Simulation summary

At the r²SCAN+rVV10 level, a wurtzite AlN(0001) capacitor with short-circuited V(111) electrodes (8-cation-layer monodomain film, abrupt interfaces, body-centered cubic vanadium strained to match) (remark: not checked against measurements) shows a mean out-of-plane polar cation–anion displacement δ_z in the bulk crystal of 0.59 Å.

At the r²SCAN+rVV10 level, a shorted capacitor of tetragonal (P4mm) PbZr0.5Ti0.5O3 (001) between V(001) electrodes (16 cation planes thick, ending in (Zr,Ti)O2 below and PbO above, ordered alloy, bcc V strained to fit the film, single domain, polarized toward the top interface) (remark: not checked against measurements) shows a mean out-of-plane polar cation–anion displacement δ_z in the bulk crystal of 0.42 Å.